Computed values

Compound & Method & Remark & Height of the Pt atom above the outermost atomic plane (q = 0) [Å] & net atomic charge of Pt from Bader analysis, charge state 0 [e] & net magnetic moment from spin at q = -1 [μB] & Shortest Pt–Se bond length, charge state -1 [Å] & Height of the Pt atom above the outermost atomic plane (q = -1) [Å] & net atomic charge of Pt from Bader analysis, charge state -1 [e] \\
\hline
Pt adsorbed on free-standing single-layer 2H-MoSe$_2$ & HSE06 & such sites, shapes and spins missed their lab check & 1.23 & -0.17 & 1 & 2.40 & 1.35 & -0.33 \\